Calculations on Ag2 Be1 Br4 (I-42m) with PBEsol yield an orientationally averaged electronic relative permittivity εr,∞ of 3.908, a long-wavelength refractive index n∞ averaged over polarisation directions of 1.977 and a Δn (ne − no) of -0.004.

With PBEsol, we obtain for H1 Rb1 Sn1 (P21/m) (remark: doubtful) an orientationally averaged electronic relative permittivity εr,∞ of 9.221 and a long-wavelength refractive index n∞ averaged over polarisation directions of 3.037.

Calculations on Ag5 Ba2 La1 S1 Se5 (Cm) (+0.5% (010) biaxial strain) with PBEsol (remark: doubtful) yield an orientationally averaged electronic relative permittivity εr,∞ of 8.484 and a long-wavelength refractive index n∞ averaged over polarisation directions of 2.913.

Calculations on H1 K1 O1 (P21) with PBEsol (remark: doubtful: it relaxed to a cell whose proportions differ from the given one's by over 8%) yield an orientationally averaged electronic relative permittivity εr,∞ of 2.566 and a long-wavelength refractive index n∞ averaged over polarisation directions of 1.602. In experiments on H1 K1 O1 (P21/m), the refractive index is 1.486 (at 589 nm, least principal value).